Calculated properties

compound & symmetry & system & theory & remark & result \\
\hline
PbGeSiO6 & P2 & - & PBE & - & energy of formation -1.54 eV per atom \\
V$_3$NbC$_3$Si & Immm & - & PBEsol & - & density of states within about 0.2 eV of the Fermi level 0.692 states/eV per atom \\
WSSe & P$\bar{6}$m2 & +0.8% (0001) biaxial strain & PBE+D3(BJ) & - & lattice constant a 3.239 Å; lattice constant c 24.83 Å; density 8.683 g/cm³; mean distance to the nearest neighbour 2.467 Å; shortest distance from Se to its first shell of neighbours 2.527 Å; longest distance from Se to its first shell of neighbours 2.533 Å \\
YInN$_2$ & P2$_1$/m & (010) plane strained biaxially by +3%, remaining dimensions unchanged & PBEsol & - & calculated band gap 0.37 eV \\
beta-Si$_3$N$_4$ & - & +1% strain applied along the [0001] axis & non-SCC DFTB (tight binding) & - & energy relative to the unstrained cell 1.692 meV/atom; uniaxial stress, positive in tension 5.172 GPa \\
Mn7CoO12 & R-3 & - & PBE+U & - & net moment 1.50 μB per atom \\
PtNiGe2 & Pmc21 & -0.8% biaxial strain in the (001) plane & WC & - & density of states within about 0.2 eV of the Fermi level 0.294 states/eV per atom \\
Cd$_2$HfSnO$_6$ & P4/mmm & - & MACE-MPA-0 (machine-learned potential) & without LO-TO splitting & top optical phonon 779 cm⁻¹ \\
SmSbTe & P4/nmm & +2.25% shear deformation between [110] and [001] & PBEsol & - & mean distance to the nearest neighbour 3.094 Å; shortest distance from Te to its first shell of neighbours 3.131 Å; longest distance from Te to its first shell of neighbours 3.242 Å \\
NbO$_2$ & - & 2D slab & rev-vdW-DF2 & - & work function 7.69 eV \\
Zn$_3$S$_2$Te & P3m1 & - & PET-OMAD-S (machine-learned potential) & - & bulk modulus 63 GPa \\
SrIn$_2$Ag & P4/mmm & uniaxially strained by +3% along [100], zero transverse strain & PET-OMat-S (machine-learned potential) & - & energy relative to the unstrained cell 3.696 meV/atom; uniaxial stress, positive in tension 1.435 GPa \\